DFT results

PbSe, two-dimensional structure, biaxial in-plane strain ε = +1.2%
functional: GGA-PBEsol
strain energy Es: 3.325 meV atom⁻¹
average in-plane stress (tensile positive): 0.940 N/m

trigonal ordered MoS1.25Se0.75 (#156), (0001) plane strained biaxially by +2.4%, remaining dimensions unchanged
functional: PBE+D3(BJ)
remark: doubtful: the gap is so narrow that the bands may be inverted
electron band mass: 0.74 m0

Al4AsP3 (P-43m)
functional: GFN1-xTB (tight binding)
bulk modulus K: 70 GPa

Ba2Al4AsP3 (P21), -1.5% uniaxial strain along [100], other dimensions held
functional: GGA-PBE
mean nearest-neighbor separation: 2.583 Å
minimum first-shell distance around As: 2.518 Å
d_max from As to its first coordination shell: 2.562 Å